Task: estimate the RPBE result for the (111) surface plane of Hf-Zn-Al compound HfZnAl2 in No. 123 (remark: on (111), C next to Al and Hf, O to Hf).
Answer: RPBE activation energy for CO2* dissociation 0.54 eV and DFT-RPBE transition state energy for dissociative chemisorption of CO2 0.06 eV

Q: What does RPBE give for the (001) surface plane of La-Zn-Al compound LaZnAl in No. 12 (remark: on (001), C next to La and Zn, O to Al and La)?
A: The RPBE activation energy for CO2* dissociation is 0.89 eV, the DFT-RPBE energy of side-by-side CO2 dissociation products is -1.27 eV and the DFT-RPBE transition state energy for dissociative chemisorption of CO2 is -0.64 eV.